Computed values

We ran DFT (r2SCAN) on the (100) surface of FrGaS2 (space group C2/c) (10.3 Å film) and found that its IP is 5.15 eV.